Computed values

[r2SCAN meta-GGA] amorphous mixed oxide of indium, gallium and zinc in the atomic proportions 1:2:1, Ga atom (neighbours O at 1.81, 1.86 and 1.88 Å; H at 1.58 Å; nearest metal In at 3.04 Å; 1.58 Å from the defect) at an O vacancy holding one H (charge -1; as H on metal; the missing O was bonded to 1 In and 2 Ga; nearest metals Ga at 1.9 Å, In at 2.5 Å, Ga at 2.7 Å, In at 3.0 Å and In at 3.6 Å) (remark: not checked against measurements; a learned potential made the glass; metals trap two of the electrons, and in HSE06 such forms are almost never as stable as charge +1; includes a lasting rearrangement of the glass; without the cell's charged background, about 0.2 eV higher per unit of positive charge; with the core hole its sign may differ): initial-state Ga 1s core-level binding energy shift relative to the Ga average in the defect-free film = -0.08 eV, initial-state Ga 1s core-level binding energy shift relative to the same atom in the defect-free structure = -0.08 eV
[r2SCAN meta-GGA] amorphous mixed oxide of indium, gallium and zinc in the atomic proportions 2:1:1, Ga atom (bonded to 5 O; 3.81 Å from the defect) at interstitial H (charge +1; as a hydroxyl; nearest metals In at 2.6 Å, In at 2.7 Å, In at 2.7 Å, Zn at 2.8 Å and Ga at 3.2 Å) (remark: not checked against measurements; a learned potential made the glass; without the cell's charged background, about 0.2 eV higher per unit of positive charge; with the core hole its sign may differ): initial-state Ga 1s core-level binding energy shift relative to the Ga average in the defect-free film = -0.21 eV, initial-state Ga 1s core-level binding energy shift relative to the same atom in the defect-free structure = 0.15 eV